{"compound": "monoclinic BiCdSe2I", "space_group": "No. 12", "system": "at 300 K", "method": "r²SCAN+rVV10", "ω at 50% κph accumulation [1/cm]": 26, "ω at 90% κph accumulation [1/cm]": 87}
{"compound": "rhombohedral Ca3RuO6", "space_group": "No. 148", "system": "at 600 K", "method": "r²SCAN", "ω at 50% κph accumulation [1/cm]": 67, "ω at 90% κph accumulation [1/cm]": 173}
{"compound": "kappa-phase Zr9Mo4O3", "system": "at 300 K", "method": "r²SCAN", "ω at 50% κph accumulation [1/cm]": 60, "ω at 90% κph accumulation [1/cm]": 126}
{"compound": "tetragonal ZnSnAs2", "space_group": "No. 115", "system": "at 300 K", "method": "r²SCAN+rVV10", "ω at 50% κph accumulation [1/cm]": 43, "ω at 90% κph accumulation [1/cm]": 95}